spinel ZnCo₂O₄ by r2SCAN => E_form -1.50 eV per atom
NaMgF₃(001) [Pnma]/PbTi₃O₇(100) [P2₁/m] junction by r²SCAN+rVV10 => W_sep 0.584 J m-2, closest atomic contact across the interface 2.12 Å, interface dipole barrier 0.318 eV
HoHg(110) [Pm-3m]/NbBO₄(110) [I4₁/amd] junction by r²SCAN+rVV10 (remark: this method failed a lab check: work of separation) => W_sep 2.40 J m-2
a-Al₂O₃ with an Au₃Ta metal gate by r2SCAN (remark: a learned potential made the glass; this method failed a lab check: effective work function on HfO₂) => Φm,eff 4.52 eV
Mg(0001) [P6₃/mmc]/NiSi(001) [Pnma] junction by r²SCAN+rVV10 => W_sep 2.36 J m-2, closest atomic contact across the interface 2.61 Å, work function of Mg minus that of NiSi -0.744 eV
ErIrB₄ in Pbam, (111) surface by r2SCAN => surface energy per unit area 2.45 J m-2
InSe(0001) [P6₃/mmc] on a Ga₂Te₅(100) [I4/m] substrate by r²SCAN+rVV10 with HSE06 band edges => valence band lineup (InSe measured from Ga₂Te₅) 0.267 eV, conduction band lineup (InSe measured from Ga₂Te₅) -0.106 eV
P-31m Li2ZrF6(10-11) on Pnna BiNbO4(110) by r²SCAN+rVV10 => W_sep 0.840 J m-2, closest atomic contact across the interface 1.94 Å, interface dipole barrier 1.23 eV